formula; symmetry; method; result
cubic Fe4RuTa; F-43m; TPSS; net magnetization 1.35 μ_B/atom
monoclinic BiTl2Ag3O6; C2/m; HSE06; "shortest Tl–X distance (X in the first shell) 2.281 Å; first-shell Tl bond distance (max.) 2.289 Å"